Calculated properties

Task: estimate the BEEF-vdW on rev-vdW-DF2 geometries result for an ordered monolayer of the phosphonic acid C10H6F17O3P (R-PO(OH)2 → RPO3H* + ½ H2, R = 1H,1H,2H,2H-perfluorodecyl) on Cu(110) (clean surface) (3.19 molecules per nm², 2 per cell) (remark: not checked against measurements; a thicker slab binds a little more weakly).
Answer: per-molecule reaction energy ΔE_r (from the uncoated surface and gaseous reactant, ΔE_r < 0 favorable) -2.31 eV

Task: estimate the rev-vdW-DF2 result for an ordered monolayer of the carboxylic acid C13H10O2 (R-COOH → RCOO* + ½ H2, R = biphenyl-4-yl) on bare Rh(111) (4.02 molecules per nm², 2 per cell) (remark: not checked against measurements).
Answer: per-molecule reaction energy ΔE_r (from the uncoated surface and gaseous reactant, ΔE_r < 0 favorable) -1.50 eV, area-normalized reaction energy with respect to the uncoated substrate and the vapor (negative values favorable) -6.0 eV/nm² and work function of the bare surface 5.45 eV